Computed values

At the DFT-HSE06 level, P on N's site next to P on N's site in wurtzite GaN in P63mc (charge +1, spin 1/2, about Cs symmetry, nucleus: Ga with 2 N at 1.87 Å and 2 P at 2.23 Å, 2.23 Å from the atom with the most spin) (remark: this charge is never the stable one; the isotropic part lacks core polarization) shows an isotropic hf interaction constant a of ⁶⁹Ga of -72.8 MHz and a b(⁶⁹Ga) (axial hf term, A∥ = a + 2b) of 27.2 MHz.

According to PBEsol on HSE06 geometries, a Fe–Zn defect pair (Fe_Ga–Zn_Ga) in beta-Ga2O3 in #12 (charge +2, spin 3, on the Ga site with 4 O at a mean 1.84 Å and the Ga site with 6 O at a mean 2.00 Å, about C1 symmetry, nucleus: Ga with 4 O at 1.82 to 1.87 Å, 6.59 Å from the atom with the most spin) (remark: the ground state is unsure; not a gapped ground state in this method; the isotropic part lacks core polarization) has an isotropic hf interaction constant a of ⁶⁹Ga of -10.7 MHz and a b(⁶⁹Ga) (axial hf term, A∥ = a + 2b) of 0.26 MHz.

At the PBEsol on HSE06 geometries level, Te on P's site next to a vacancy of P in zinc-blende GaP in F-43m (charge +1, spin 1/2, about C1 symmetry, nucleus: Ga with 2 P at 2.41 to 2.43 Å, 1 Ga at 2.70 Å and 1 Te at 2.89 Å, 3.46 Å from the atom with the most spin) (remark: this charge is never the stable one; the isotropic part lacks core polarization) shows an isotropic hf interaction constant a of ⁶⁹Ga of 213 MHz and a b(⁶⁹Ga) (axial hf term, A∥ = a + 2b) of 14.9 MHz.